Calculated properties

AgMnIn$_4$S$_8$ [R3m, No. 160]
functional: DFT (r2SCAN)
DOS at the Fermi level: 0.20 per eV per atom

Sc2ZrTiO [P4/mmm]
functional: DFT (r2SCAN)
DOS at the Fermi level: 0.78 per eV per atom

FeCoIrAl [F-43m, No. 216]
functional: DFT (r2SCAN)
DOS at the Fermi level: 0.15 per eV per atom

Sc$_3$As$_2$ [Pnma, No. 62]
functional: DFT (r2SCAN)
DOS at the Fermi level: 0.64 per eV per atom

Li5MnI8 [Cmmm]
functional: r2SCAN+U+rVV10
DOS at the Fermi level: 0.28 per eV per atom

LaFe$_2$Ga$_3$ [Cmcm, No. 63]
functional: DFT (r2SCAN)
DOS at the Fermi level: 0.48 per eV per atom

FrCuNiF6 [Imma]
functional: r2SCAN+U
DOS at the Fermi level: 0.081 per eV per atom

Pt5AlSi [P4/mmm]
functional: DFT (r2SCAN)
DOS at the Fermi level: 0.43 per eV per atom

Nd$_2$Ni$_{12}$As$_7$ [P-6, No. 174]
functional: DFT (r2SCAN)
DOS at the Fermi level: 0.47 per eV per atom

Sr$_2$Pt$_6$Ge$_3$ [P-62m, No. 189]
functional: DFT (r2SCAN)
DOS at the Fermi level: 0.40 per eV per atom

Zn$_2$In$_2$F$_7$ [C2/m, No. 12]
functional: DFT (r2SCAN)
DOS at the Fermi level: 0.16 per eV per atom

TaVPd [P4/nmm, No. 129]
functional: DFT (r2SCAN)
DOS at the Fermi level: 0.87 per eV per atom